crystal	space group	system	theory	ΔE_sub [eV]
ordered CdSe₀.₂₅Te₀.₇₅	Pmm2	substitutional Cl impurity at the Se site (Cl_{Se}), substitution level 1/4	PBEsol	0.52